Computed values

* bare W(110) surface, tetrakis(dimethylamido)hafnium adsorbed on a full inhibitor layer of imidazole (bound by imidazole → C3H3N2* + ½ H2; 6.1 per nm²), less one molecule per cell,, 1.48 nm² supercell, gas pressure 10 Pa: transition-state theory on optB88-vdW//r2SCAN+rVV10 (remark: not checked against measurements; the inhibitors move aside, over an unknown barrier; with estimated vibrations) log10 of the equilibrium fractional coverage by the intact molecule, ignoring reactions (250 °C) -3.8
* amorphous SiO$_{2}$ with 4.1×10¹⁴ OH/cm², tricarbonyl(trimethylenemethane)ruthenium adsorbed on a full inhibitor layer of benzoic acid (bound by PhCOOH + OH* → C7H5O2* + H2O; 3.4 per nm²), less one molecule per cell,, 1.45 nm² supercell, gas pressure 10 Pa: transition-state theory on r2SCAN+rVV10 (remark: not checked against measurements; one patch of a glass that a learned potential made; the slab has a lower form; with estimated vibrations) log10 of the equilibrium fractional coverage by the intact molecule, ignoring reactions (250 °C) -6.6
* bare Ru(0001), HfCl4 adsorbed on a full inhibitor layer of p-toluidine (bound by toluidine → C7H8N* + ½ H2; 1.9 per nm²), less one molecule per cell,, 1.57 nm² cell, gas at 10 Pa: transition-state theory on rev-vdW-DF2//r2SCAN+rVV10 (remark: not checked against measurements; with estimated vibrations) log10 of the equilibrium fractional coverage by the intact molecule, ignoring reactions (250 °C) 0.0
* TiN(111), with a full layer of O in the places of the next N, and H on one O in three, H2O adsorbed on a full inhibitor layer of trimethoxy(propyl)silane (bound by Si(nPr)(OMe)3 + H* → SiC5H13O2* + CH4O; 1.8 per nm²), 1.62 nm² cell, gas at 10 Pa: transition-state theory on rev-vdW-DF2//r2SCAN+rVV10 (remark: r2SCAN+rVV10 missed its lab check on layers' densities and losses) log10 of the equilibrium fractional coverage by the intact molecule, ignoring reactions (250 °C) -5.5
* amorphous HfO$_{2}$ with 6.7×10¹⁴ OH/cm², MoCl5 adsorbed on a full inhibitor layer of trimethoxy(propyl)silane (bound by Si(nPr)(OMe)3 + H* → SiC5H13O2* + CH4O; 2.5 per nm²), 1.19 nm² supercell, gas pressure 10 Pa: transition-state theory on rev-vdW-DF2//r2SCAN+rVV10 (remark: not checked against measurements; one patch of a glass that a learned potential made; with estimated vibrations) log10 of the equilibrium fractional coverage by the intact molecule, ignoring reactions (400 °C) -9.1
* bare Cu(111), bis(ethylcyclopentadienyl)ruthenium adsorbed on a full inhibitor layer of thiophene (bound by thiophene → C4H3S* + ½ H2; 4.7 per nm²), less one molecule per cell,, 1.48 nm² cell, gas at 10 Pa: transition-state theory on rev-vdW-DF2//r2SCAN+rVV10 (remark: not checked against measurements; with estimated vibrations) log10 of the equilibrium fractional coverage by the intact molecule, ignoring reactions (250 °C) -7.3
* a-MoO$_{3}$ with 4.1 OH/nm² (Mo native oxide model), bis(ethylcyclopentadienyl)ruthenium adsorbed on a full inhibitor layer of pyridine (bound by pyridine → C5H4N* + H*; 2.0 per nm²), 1.46 nm² supercell, gas pressure 10 Pa: transition-state theory on optB88-vdW//r2SCAN+rVV10 (remark: not checked against measurements; a structure isn't fully relaxed; one patch of a glass that a learned potential made; with estimated vibrations) log10 of the equilibrium fractional coverage by the intact molecule, ignoring reactions (250 °C) -2.3
* bare NiAl(110), MoO2Cl2 adsorbed on a full inhibitor layer of aniline (bound by aniline → C6H6N* + ½ H2; 4.3 per nm²), 0.92 nm² cell, gas at 10 Pa: transition-state theory on optB88-vdW//r2SCAN+rVV10 (remark: not checked against measurements; it binds more strongly between the inhibitors; rates may be too high at low temperature; with estimated vibrations) log10 of the equilibrium fractional coverage by the intact molecule, ignoring reactions (400 °C) -9.8